Relaxed structures from a DFT study of interstitial Be at the 90° Shockley partial in Si (Fd-3m)

They can include metastable forms and reference structures, such as a clean host or a free molecule. Learned potentials proposed many of the starting structures, and made any amorphous part.

The defect in the dipole's cell (BeSi576, charge +1, net moment 1 μB), relaxed in r2SCAN:
577
Lattice="18.8602 -18.9094 0.0129 21.0645 18.9094 -0.0214 0 0 15.3992" pbc="T T T"
Si 19.648 -16.151 0.019
Si 21.835 -15.349 0.02
Si 15.088 -12.981 0.008
Si 21.739 -12.993 0.014
Si 17.308 -12.195 0.016
Si 23.923 -12.165 0.012
Si 10.549 -9.869 0.022
Si 17.265 -9.832 0.012
Si 23.893 -9.825 0.007
Si 19.49 -9.05 0.011
Si 19.517 -6.69 0.01
Si 28.323 -5.953 0.019
Si 8.258 -5.886 0.011
Si 15.068 -5.898 0.005
Si 21.744 -5.902 0.006
Si 28.344 -3.616 0.023
Si 15.165 -3.531 0.004
Si 21.845 -3.543 0.006
Si 3.683 -2.759 0.021
Si 17.437 -2.757 0.003
Si 24.079 -2.756 -0.003
Si 17.733 -0.407 0.011
Si 1.093 0.397 0.03
Si 20.251 2.748 0.004
Si 7.341 2.789 0.002
Si 13.742 2.895 0.016
Si 29.291 3.44 0.033
Si 22.5 3.544 0.003
Si 15.95 3.607 0.006
Si 36.279 3.57 -0.004
Si 29.349 5.833 0.021
Si 16.012 5.942 0.008
Si 22.611 5.902 0.003
Si 31.602 6.633 -0.001
Si 18.222 6.714 0.002
Si 24.855 6.678 0.005
Si 24.888 9.045 0.003
Si 11.641 9.063 -0.011
Si 18.244 9.061 0.005
Si 13.846 9.828 0.024
Si 20.453 9.847 -0.002
Si 27.123 9.828 0.014
Si 20.423 12.202 -0.004
Si 27.101 12.203 0.002
Si 16.013 12.952 -0.005
Si 22.631 12.993 -0.004
Si 22.54 15.351 -0.006
Si 18.112 16.123 -0.005
Si 30.551 -2.895 0.138
Si 3.356 -0.4 0.081
Si 7.631 0.427 0.072
Si 13.821 12.162 0.055
Si 13.346 0.613 0.262
Si 31.02 -0.648 0.59
Si 11.134 0.616 1.255
Si 33.187 -0.632 1.604
Si 11.718 -3.426 1.806
Si 10.577 2.867 1.76
Si 16.338 -16.147 1.944
Si 18.539 -15.344 1.947
Si 18.429 -12.988 1.941
Si 25.025 -12.96 1.923
Si 13.922 -12.255 1.94
Si 20.635 -12.197 1.938
Si 13.894 -9.861 1.931
Si 20.597 -9.842 1.933
Si 27.186 -9.819 1.906
Si 16.135 -9.063 1.94
Si 29.405 -9.095 1.925
Si 9.426 -9.044 1.943
Si 22.804 -9.044 1.934
Si 29.396 -6.774 1.931
Si 16.164 -6.686 1.941
Si 22.828 -6.694 1.931
Si 9.433 -6.638 1.931
Si 18.411 -5.908 1.937
Si 25.042 -5.914 1.924
Si 11.685 -5.825 1.87
Si 25.125 -3.562 1.926
Si 18.513 -3.544 1.939
Si 33.743 -2.89 1.944
Si 20.763 -2.752 1.928
Si 14.054 -2.702 1.908
Si 21.037 -0.4 1.911
Si 27.581 -0.436 1.878
Si 23.308 0.388 1.86
Si 37.735 0.406 1.919
Be 33.803 1.457 1.868
Si 23.607 2.738 1.917
Si 4.08 2.759 1.935
Si 16.962 2.756 1.936
Si 19.187 3.548 1.932
Si 25.897 3.49 1.913
Si 6.23 3.608 1.905
Si 12.71 3.73 1.921
Si 32.743 5.816 1.923
Si 19.292 5.904 1.928
Si 25.978 5.866 1.92
Si 12.733 6.038 1.93
Si 14.947 6.741 1.934
Si 21.516 6.697 1.927
Si 8.343 6.768 1.862
Si 28.261 9.03 1.938
Si 14.951 9.069 1.944
Si 21.552 9.057 1.927
Si 23.777 9.845 1.926
Si 17.149 9.852 1.929
Si 17.115 12.196 1.928
Si 23.755 12.21 1.925
Si 19.312 12.98 1.923
Si 25.978 13.007 1.927
Si 19.223 15.328 1.916
Si 21.405 16.14 1.918
Si 21.101 18.5 1.927
Si 31.591 -6.006 2.018
Si 4.835 -3.536 1.95
Si 27.341 -2.794 1.953
Si 7.058 -2.708 1.957
Si 14.526 -0.373 2.009
Si 4.484 0.413 2.002
Si 16.743 0.402 1.959
Si 30.3 2.643 2.025
Si 32.636 3.383 1.951
Si 28.239 6.631 1.959
Si 31.557 -3.677 2.082
Si 6.796 -0.341 2.108
Si 29.776 0.328 2.309
Si 11.232 -0.343 3.462
Si 34.38 0.307 3.716
Si 9.469 3.683 3.695
Si 26.088 -9.071 3.838
Si 12.775 -9.035 3.848
Si 26.087 -6.745 3.848
Si 12.79 -6.633 3.825
Si 24.064 -2.763 3.847
Si 10.658 -2.65 3.754
Si 24.277 -0.409 3.823
Si 36.662 -0.435 3.813
Si 26.492 0.365 3.774
Si 13.683 2.783 3.826
Si 22.514 3.54 3.844
Si 36.245 3.535 3.843
Si 22.622 5.904 3.847
Si 9.45 6.008 3.764
Si 24.868 6.683 3.843
Si 24.906 9.059 3.845
Si 27.144 12.252 3.848
Si 22.621 12.983 3.848
Si 22.523 15.339 3.845
Si 18.131 16.126 3.846
Si 19.656 -16.147 3.874
Si 21.84 -15.342 3.872
Si 15.076 -13.009 3.867
Si 21.737 -12.992 3.864
Si 17.299 -12.213 3.865
Si 23.929 -12.195 3.858
Si 10.546 -9.875 3.86
Si 23.889 -9.852 3.855
Si 17.263 -9.848 3.861
Si 19.488 -9.061 3.858
Si 19.517 -6.701 3.856
Si 28.302 -6.043 3.852
Si 15.052 -5.871 3.864
Si 21.74 -5.907 3.855
Si 8.32 -5.806 3.864
Si 28.319 -3.737 3.859
Si 21.839 -3.552 3.851
Si 34.825 -3.596 3.893
Si 15.124 -3.494 3.869
Si 8.31 -3.39 3.855
Si 3.658 -2.768 3.866
Si 17.416 -2.743 3.865
Si 3.343 -0.407 3.873
Si 17.717 -0.393 3.92
Si 1.113 0.405 3.853
Si 13.428 0.425 3.9
Si 19.988 0.397 3.87
Si 20.264 2.749 3.854
Si 26.954 2.693 3.878
Si 34.026 2.711 3.866
Si 7.296 2.892 3.857
Si 15.898 3.555 3.856
Si 29.343 5.821 3.912
Si 15.989 5.907 3.858
Si 31.601 6.624 3.857
Si 18.204 6.691 3.852
Si 11.642 6.774 3.851
Si 18.234 9.042 3.85
Si 11.637 9.094 3.857
Si 13.854 9.82 3.875
Si 20.443 9.836 3.852
Si 27.145 9.86 3.855
Si 13.839 12.144 3.907
Si 20.414 12.191 3.851
Si 16.016 12.964 3.86
Si 30.452 -2.872 4.022
Si 29.282 3.424 3.987
Si 7.705 0.602 4.125
Si 29.89 -0.624 4.518
Si 9.908 0.606 5.125
Si 27.679 -0.618 5.517
Si 10.446 2.851 5.628
Si 11.708 -3.436 5.739
Si 33.397 -0.42 5.708
Si 37.739 0.401 5.74
Si 8.357 6.748 5.714
Si 16.32 -16.155 5.8
Si 18.524 -15.354 5.799
Si 18.421 -12.996 5.794
Si 25.024 -12.945 5.796
Si 13.941 -12.207 5.787
Si 20.628 -12.206 5.79
Si 20.587 -9.852 5.787
Si 13.914 -9.831 5.771
Si 27.193 -9.829 5.759
Si 9.427 -9.053 5.789
Si 22.795 -9.06 5.779
Si 29.398 -9.065 5.793
Si 16.149 -9.049 5.782
Si 16.177 -6.681 5.778
Si 22.812 -6.714 5.781
Si 29.394 -6.743 5.799
Si 9.433 -6.65 5.785
Si 31.599 -6 5.841
Si 18.421 -5.906 5.78
Si 25.023 -5.946 5.774
Si 11.679 -5.834 5.763
Si 4.82 -3.553 5.783
Si 25.08 -3.611 5.775
Si 18.526 -3.548 5.778
Si 27.289 -2.9 5.765
Si 20.774 -2.752 5.778
Si 33.699 -2.785 5.788
Si 7.028 -2.711 5.772
Si 14.015 -2.696 5.817
Si 21.053 -0.402 5.789
Si 4.322 0.407 5.826
Si 16.584 0.408 5.844
Si 23.29 0.402 5.77
Si 4.083 2.771 5.786
Si 16.949 2.75 5.783
Si 23.585 2.752 5.781
Si 19.182 3.541 5.775
Si 25.855 3.528 5.783
Si 32.825 3.512 5.799
Si 6.239 3.629 5.802
Si 12.658 3.584 5.753
Si 12.702 5.929 5.761
Si 19.29 5.901 5.776
Si 25.964 5.893 5.778
Si 32.783 5.885 5.777
Si 14.913 6.698 5.783
Si 21.518 6.688 5.773
Si 28.221 6.665 5.809
Si 14.934 9.038 5.797
Si 21.552 9.048 5.774
Si 28.253 9.05 5.786
Si 17.14 9.822 5.775
Si 23.777 9.833 5.773
Si 17.118 12.165 5.773
Si 23.75 12.198 5.77
Si 19.308 12.981 5.776
Si 25.971 12.992 5.772
Si 19.226 15.335 5.778
Si 21.412 16.144 5.773
Si 21.132 18.508 5.759
Si 31.574 -3.677 5.89
Si 6.529 -0.376 5.885
Si 14.262 -0.334 5.946
Si 30.607 2.678 5.883
Si 31.211 0.376 6.157
Si 9.814 -0.375 7.309
Si 26.761 0.331 7.531
Si 10.407 -2.683 7.596
Si 24.44 -0.412 7.635
Si 34.519 0.373 7.598
Si 9.466 3.675 7.587
Si 9.441 5.998 7.64
Si 19.651 -16.15 7.726
Si 21.837 -15.347 7.723
Si 15.074 -12.994 7.717
Si 21.742 -12.99 7.715
Si 17.296 -12.201 7.718
Si 23.926 -12.161 7.712
Si 10.547 -9.865 7.717
Si 17.262 -9.836 7.713
Si 23.898 -9.82 7.707
Si 12.783 -9.053 7.698
Si 19.487 -9.052 7.711
Si 26.105 -9.039 7.684
Si 12.812 -6.668 7.675
Si 19.516 -6.692 7.71
Si 26.123 -6.7 7.698
Si 8.258 -5.887 7.71
Si 15.067 -5.897 7.705
Si 21.743 -5.902 7.706
Si 28.336 -5.933 7.719
Si 28.377 -3.589 7.725
Si 34.806 -3.628 7.688
Si 8.185 -3.513 7.699
Si 15.164 -3.53 7.703
Si 21.845 -3.543 7.706
Si 3.683 -2.759 7.723
Si 17.437 -2.756 7.703
Si 24.08 -2.754 7.697
Si 17.732 -0.406 7.712
Si 36.728 -0.415 7.67
Si 1.099 0.398 7.745
Si 19.969 0.399 7.693
Si 20.25 2.749 7.705
Si 27.01 2.691 7.665
Si 34.017 2.706 7.713
Si 7.342 2.789 7.702
Si 13.742 2.895 7.715
Si 29.317 3.435 7.746
Si 22.499 3.544 7.705
Si 15.95 3.607 7.705
Si 36.226 3.552 7.705
Si 29.355 5.831 7.719
Si 16.012 5.942 7.708
Si 22.611 5.902 7.703
Si 31.603 6.643 7.701
Si 11.645 6.74 7.681
Si 18.221 6.715 7.702
Si 24.856 6.678 7.706
Si 24.889 9.045 7.703
Si 11.641 9.062 7.688
Si 18.243 9.062 7.705
Si 13.846 9.826 7.723
Si 20.453 9.847 7.7
Si 27.124 9.828 7.714
Si 20.422 12.202 7.701
Si 27.101 12.203 7.702
Si 16.015 12.945 7.689
Si 22.631 12.993 7.698
Si 22.54 15.351 7.699
Si 18.105 16.131 7.693
Si 30.591 -2.856 7.849
Si 3.36 -0.4 7.789
Si 7.631 0.426 7.773
Si 13.823 12.159 7.755
Si 13.347 0.612 7.962
Si 31.132 -0.612 8.344
Si 11.134 0.615 8.954
Si 33.333 -0.604 9.357
Si 11.718 -3.425 9.505
Si 10.578 2.867 9.459
Si 16.323 -16.147 9.643
Si 18.526 -15.344 9.646
Si 18.425 -12.988 9.639
Si 25.026 -12.96 9.622
Si 13.896 -12.254 9.638
Si 20.632 -12.198 9.637
Si 13.892 -9.862 9.63
Si 20.597 -9.842 9.632
Si 27.185 -9.821 9.605
Si 16.132 -9.062 9.639
Si 29.403 -9.097 9.624
Si 9.428 -9.044 9.644
Si 22.805 -9.043 9.633
Si 29.396 -6.778 9.629
Si 16.164 -6.686 9.64
Si 22.83 -6.693 9.63
Si 9.434 -6.639 9.631
Si 18.41 -5.907 9.636
Si 25.045 -5.911 9.623
Si 11.685 -5.825 9.569
Si 25.133 -3.559 9.623
Si 18.512 -3.543 9.638
Si 33.742 -2.892 9.631
Si 20.762 -2.752 9.627
Si 14.054 -2.701 9.607
Si 21.038 -0.4 9.611
Si 27.598 -0.43 9.573
Si 23.309 0.389 9.56
Si 37.706 0.403 9.623
Si 23.61 2.738 9.616
Si 4.083 2.759 9.635
Si 16.961 2.757 9.635
Si 32.725 3.388 9.631
Si 19.185 3.55 9.632
Si 25.903 3.49 9.612
Si 6.233 3.608 9.605
Si 12.711 3.73 9.62
Si 32.72 5.801 9.621
Si 19.291 5.905 9.629
Si 25.982 5.866 9.619
Si 12.733 6.037 9.629
Si 14.947 6.74 9.633
Si 21.516 6.698 9.628
Si 8.343 6.767 9.561
Si 28.263 9.029 9.637
Si 14.951 9.067 9.643
Si 21.552 9.057 9.628
Si 23.777 9.845 9.626
Si 17.148 9.853 9.63
Si 17.112 12.198 9.63
Si 23.755 12.209 9.626
Si 19.306 12.988 9.625
Si 25.978 13.007 9.628
Si 19.21 15.338 9.619
Si 21.396 16.142 9.619
Si 21.081 18.5 9.631
Si 31.588 -6.012 9.716
Si 4.835 -3.537 9.651
Si 27.35 -2.788 9.651
Si 7.059 -2.709 9.658
Si 14.526 -0.373 9.708
Si 4.487 0.413 9.707
Si 16.743 0.402 9.659
Si 30.375 2.646 9.725
Si 28.243 6.63 9.657
Si 31.57 -3.688 9.781
Si 6.798 -0.342 9.81
Si 29.795 0.34 9.997
Si 11.233 -0.343 11.162
Si 34.248 0.338 11.382
Si 9.47 3.682 11.395
Si 26.087 -9.072 11.537
Si 12.774 -9.032 11.546
Si 26.087 -6.745 11.547
Si 12.79 -6.632 11.524
Si 28.302 -6.044 11.549
Si 21.84 -3.551 11.548
Si 24.066 -2.761 11.542
Si 10.658 -2.65 11.454
Si 24.285 -0.407 11.519
Si 36.562 -0.419 11.493
Si 26.503 0.367 11.469
Si 33.986 2.703 11.531
Si 13.683 2.783 11.527
Si 22.513 3.54 11.541
Si 36.21 3.535 11.536
Si 22.623 5.903 11.546
Si 9.45 6.007 11.463
Si 24.87 6.683 11.542
Si 24.907 9.059 11.545
Si 20.411 12.194 11.549
Si 27.145 12.251 11.547
Si 22.618 12.984 11.547
Si 22.519 15.34 11.542
Si 18.104 16.144 11.542
Si 19.656 -16.147 11.566
Si 21.84 -15.342 11.569
Si 15.066 -13.009 11.556
Si 21.737 -12.993 11.561
Si 17.29 -12.212 11.561
Si 23.928 -12.195 11.556
Si 10.546 -9.873 11.564
Si 23.888 -9.852 11.554
Si 17.262 -9.848 11.558
Si 19.487 -9.061 11.557
Si 19.517 -6.701 11.555
Si 15.052 -5.87 11.563
Si 21.741 -5.906 11.553
Si 8.322 -5.808 11.565
Si 28.322 -3.738 11.556
Si 34.809 -3.601 11.586
Si 15.124 -3.493 11.569
Si 8.312 -3.392 11.556
Si 3.656 -2.768 11.566
Si 17.416 -2.743 11.565
Si 3.336 -0.408 11.573
Si 17.717 -0.393 11.62
Si 1.102 0.403 11.55
Si 13.429 0.425 11.6
Si 19.988 0.397 11.569
Si 20.263 2.749 11.552
Si 26.971 2.695 11.572
Si 7.298 2.891 11.557
Si 15.898 3.556 11.556
Si 29.349 5.823 11.612
Si 15.989 5.908 11.558
Si 31.603 6.631 11.553
Si 18.203 6.693 11.552
Si 11.641 6.772 11.55
Si 18.232 9.045 11.552
Si 11.636 9.092 11.556
Si 13.853 9.816 11.575
Si 20.441 9.838 11.552
Si 27.146 9.859 11.554
Si 13.837 12.138 11.605
Si 16.011 12.963 11.565
Si 30.456 -2.874 11.712
Si 29.306 3.425 11.667
Si 7.708 0.601 11.825
Si 29.891 -0.624 12.196
Si 9.91 0.607 12.825
Si 27.685 -0.621 13.213
Si 10.446 2.851 13.328
Si 11.708 -3.436 13.439
Si 33.376 -0.413 13.42
Si 37.695 0.394 13.411
Si 8.357 6.747 13.413
Si 21.104 18.507 13.449
Si 16.319 -16.155 13.473
Si 18.524 -15.355 13.489
Si 18.419 -12.997 13.487
Si 25.023 -12.946 13.495
Si 13.942 -12.206 13.48
Si 20.627 -12.207 13.487
Si 20.586 -9.852 13.485
Si 13.913 -9.83 13.47
Si 27.192 -9.83 13.457
Si 9.427 -9.054 13.491
Si 22.794 -9.061 13.478
Si 29.397 -9.067 13.491
Si 16.15 -9.048 13.481
Si 9.433 -6.65 13.488
Si 16.178 -6.681 13.477
Si 22.811 -6.715 13.479
Si 29.391 -6.745 13.497
Si 31.597 -6.003 13.537
Si 18.422 -5.906 13.479
Si 25.021 -5.947 13.472
Si 11.679 -5.834 13.463
Si 4.819 -3.554 13.481
Si 25.076 -3.611 13.472
Si 18.526 -3.547 13.477
Si 27.285 -2.903 13.458
Si 20.776 -2.752 13.476
Si 33.692 -2.779 13.492
Si 7.028 -2.711 13.471
Si 14.015 -2.696 13.517
Si 21.055 -0.402 13.487
Si 4.322 0.407 13.521
Si 16.584 0.408 13.544
Si 23.293 0.402 13.466
Si 4.082 2.771 13.482
Si 16.949 2.75 13.483
Si 23.586 2.752 13.475
Si 19.183 3.541 13.474
Si 25.856 3.527 13.473
Si 32.82 3.507 13.477
Si 6.238 3.629 13.5
Si 12.658 3.585 13.454
Si 12.702 5.93 13.461
Si 19.29 5.901 13.475
Si 25.965 5.893 13.478
Si 32.783 5.883 13.476
Si 14.913 6.698 13.483
Si 21.518 6.688 13.472
Si 28.221 6.666 13.506
Si 14.933 9.038 13.498
Si 21.552 9.048 13.472
Si 28.254 9.05 13.486
Si 17.139 9.824 13.478
Si 23.777 9.833 13.471
Si 17.115 12.168 13.476
Si 23.75 12.198 13.468
Si 19.303 12.986 13.473
Si 25.971 12.992 13.47
Si 19.217 15.342 13.465
Si 21.405 16.145 13.469
Si 31.569 -3.68 13.586
Si 6.53 -0.376 13.583
Si 14.262 -0.334 13.646
Si 30.598 2.681 13.584
Si 31.188 0.377 13.846
Si 9.815 -0.375 15.009
Si 26.761 0.327 15.228
Si 10.407 -2.683 15.296
Si 24.439 -0.414 15.334
Si 34.537 0.359 15.309
Si 9.465 3.676 15.287
Si 9.441 5.998 15.34
Si 12.784 -9.056 15.398
Si 26.1 -9.047 15.383
Si 12.812 -6.669 15.375
Si 26.112 -6.711 15.397
Si 34.804 -3.615 15.389
Si 8.185 -3.512 15.399
Si 36.746 -0.424 15.38
Si 19.971 0.398 15.392
Si 26.994 2.688 15.359
Si 34.073 2.753 15.378
Si 11.645 6.741 15.381
